{"compound": "tetragonal Ba2AgO4", "space_group": "I4/mmm", "method": "DFT-r2SCAN", "E_form [eV per atom]": -1.77}